Calculated properties

reaction Ru(cymene)(chd)* → Ru(chd)* + cymene* on Ru(0001) precovered with 3.8 NH per nm², 1.59 nm² cell, chd: 1,3-cyclohexadiene, cymene: p-cymene; rev-vdW-DF2 (remark: this method missed its lab check on clean surfaces' barriers; any barrier to entering the layer is left out; DFT didn't follow the whole path; the saddle is mainly another motion than the bond's breaking); energy of the activated complex relative to the reactant in the gas phase -0.04 eV
the reaction CH3CH2OH* → CH3CH2O* + H* on Ir(111) precovered with 2.9 PF3 per nm², 1.03 nm² cell; RPBE//rev-vdW-DF2 (remark: any barrier to entering the layer is left out); energy of the activated complex relative to the reactant in the gas phase 0.87 eV
the reaction HCl* → Cl* + H* on Al-terminated Al3Ta(110) precovered with 8.6 Cl per nm², 1.4 nm² cell; r²SCAN+rVV10//rev-vdW-DF2 (remark: the same calculation in rev-vdW-DF2 missed its lab check on clean surfaces' barriers; the layer has a lower arrangement that the search missed; the surface itself rearranges; may include a further rebuilding of the surface); energy of the activated complex relative to the reactant in the gas phase 0.48 eV; ΔETS relative to the clean surface (gas-phase reference for both) 0.60 eV
reaction SiH3N(CH3)2* → N(CH3)2* + SiH3* on Ru/Si-terminated CsCl-type RuSi(110) precovered with 2.1 tmm per nm², 0.97 nm² cell, tmm: trimethylenemethane; rev-vdW-DF2 (remark: this method missed its lab check on clean surfaces' barriers; the layer rearranges into a higher form than its reference, and a lower one may exist; only an estimate, as no saddle converged); energy of the activated complex relative to the reactant in the gas phase -0.20 eV; ΔETS relative to the clean surface (gas-phase reference for both) 0.80 eV
SiH₂I₂* → SiHI₂* + H* over Si-terminated CoSi₂(111) in the presence of 1.8 PF₃ per nm², cell cross-section 1.12 nm^2; optB88-vdW//rev-vdW-DF2 (remark: the same calculation in rev-vdW-DF2 missed its lab check on clean surfaces' barriers; any barrier to entering the layer is left out); energy of the activated complex relative to the reactant in the gas phase -0.19 eV
reaction Rh(acac)(CO)₂* → Rh(CH₃C(O)CHC(CH₂)O)(CO)₂* + H* on Rh(211) precovered with 5.6 Al per nm², 1.78 nm² cell, acac: acetylacetonate; rev-vdW-DF2 (remark: this method missed its lab check on clean surfaces' barriers); energy of the activated complex relative to the reactant in the gas phase -4.31 eV
reaction (CH3)2NNH2* → N(CH3)2* + NH2* on Mo(110) precovered with 4.5 N(CH3)2 per nm², cell cross-section 1.12 nm^2; r²SCAN+rVV10//rev-vdW-DF2 (remark: the same calculation in rev-vdW-DF2 missed its lab check on clean surfaces' barriers; the layer rearranges into a higher form than its reference, and a lower one may exist; any barrier to entering the layer is left out; only an estimate, as no saddle converged); energy of the activated complex relative to the reactant in the gas phase 0.11 eV
reaction Sc(acac)3* → Sc(CH3C(O)CHC(CH2)O)(acac)2* + H* on Al/Sc-terminated Al3Sc(111) precovered with 4.9 CH3 per nm², 2.03 nm² cell, acac: acetylacetonate; r²SCAN+rVV10//rev-vdW-DF2 (remark: the same calculation in rev-vdW-DF2 missed its lab check on clean surfaces' barriers; any barrier to entering the layer is left out); energy of the activated complex relative to the reactant in the gas phase -0.39 eV
RhCl(CO)₂* scission to Rh(CO)₂* + Cl* on Si-terminated RhSi (011) (MnP structure type, axis convention b < a < c) precovered by 20.2 Rh nm⁻², cell cross-section 1.58 nm^2; rev-vdW-DF2 (remark: this method missed its lab check on clean surfaces' barriers; the surface itself rearranges); energy of the activated complex relative to the reactant in the gas phase -4.78 eV
the reaction Si2H6* → 2 SiH3* on Si-terminated tetragonal MoSi2(112) precovered with 16.9 F per nm², 1.24 nm² cell; optB88-vdW//rev-vdW-DF2 (remark: the same calculation in rev-vdW-DF2 missed its lab check on clean surfaces' barriers; the layer has a lower arrangement that the search missed; the surface itself rearranges; the layer rearranges into a higher form than its reference, and a lower one may exist; may include a further rebuilding of the surface; only an estimate, as no saddle converged); energy of the activated complex relative to the reactant in the gas phase 3.34 eV
Al(C₂H₅)₃* → Al(C₂H₅)₂* + C₂H₅* on C₂H₅-precovered (3.2 nm⁻²) Al/Ni-terminated NiAl(110), cell cross-section 0.94 nm^2; optB88-vdW//rev-vdW-DF2 (remark: the same calculation in rev-vdW-DF2 missed its lab check on clean surfaces' barriers; the saddle has no imaginary mode on a rigid slab; any barrier to entering the layer is left out); energy of the activated complex relative to the reactant in the gas phase -0.88 eV
the reaction Si3H8* → SiH3SiHSiH3* + H* on Si-terminated Mo3Si(110) precovered with 3.7 N(CH3)2 per nm², 1.35 nm² cell; RPBE//rev-vdW-DF2 (remark: the layer rearranges into a higher form than its reference, and a lower one may exist; the search may have missed a lower arrangement of the layer); energy of the activated complex relative to the reactant in the gas phase -0.02 eV; ΔETS relative to the clean surface (gas-phase reference for both) 0.39 eV
SiH₂Cl₂* → SiHCl₂* + H* on Si-terminated C54-TiSi₂(111) with preadsorbed CH₃CH(CH₃)O at 4.4 nm⁻², cell cross-section 1.36 nm^2; r²SCAN+rVV10//rev-vdW-DF2 (remark: the same calculation in rev-vdW-DF2 missed its lab check on clean surfaces' barriers; the layer has a lower arrangement that the search missed; the surface itself rearranges; counts from the reactant's rearranged layer; the top may be too high, as its layer is in a higher form than the reactant's; the search may have missed a lower arrangement of the layer; getting through the layer probably has a higher barrier); energy of the activated complex relative to the reactant in the gas phase 0.89 eV
reaction Ni(tmeda)Cl2* → NiCl2* + tmeda* on Ni/Si-terminated NiSi(111) precovered with 5.2 Cl per nm², 1.54 nm² cell, tmeda: tetramethylethylenediamine; RPBE//rev-vdW-DF2 (remark: the layer rearranges into a higher form than its reference, and a lower one may exist; the search may have missed a lower arrangement of the layer; the path may rise further; any barrier to entering the layer is left out; only an estimate, as no saddle converged; may be bound too weakly, as this method favours another spin); energy of the activated complex relative to the reactant in the gas phase 1.55 eV
reaction Cu(hfac)2* → Cu(CF3C(O)CC(CF3)O)(hfac)* + H* on Al-terminated θ-CuAl2(001) precovered with 1.6 CH3CH(CH2)CH3 per nm², 1.83 nm² cell, hfac: hexafluoroacetylacetonate; rev-vdW-DF2 (remark: this method missed its lab check on clean surfaces' barriers; the layer has a lower arrangement that the search missed; the surface itself rearranges; the layer rearranges into a lower form than its reference); energy of the activated complex relative to the reactant in the gas phase -3.78 eV; ΔETS relative to the clean surface (gas-phase reference for both) 0.14 eV
Al(C₂H₅)₃* → Al(C₂H₅)₂* + C₂H₅* step on a mixed Al/Co-terminated CoAl(110) slab carrying 4.4 co-adsorbed Cl per nm², cell cross-section 0.91 nm^2; r²SCAN+rVV10//rev-vdW-DF2 (remark: the same calculation in rev-vdW-DF2 missed its lab check on clean surfaces' barriers; the saddle has no imaginary mode on a rigid slab; the layer rearranges into a higher form than its reference, and a lower one may exist; the slab's lower magnetic state isn't used); energy of the activated complex relative to the reactant in the gas phase -0.76 eV